First-principles data

Q: What does r2SCAN meta-GGA give for the (110) chalcopyrite BeCN2 surface?
A: The specific surface energy is 1.82 J m⁻².

Q: What does r2SCAN meta-GGA give for the (013) SmGdCrNiSi4 surface (Pmmn, no. 59)?
A: The specific surface energy is 1.55 J m⁻².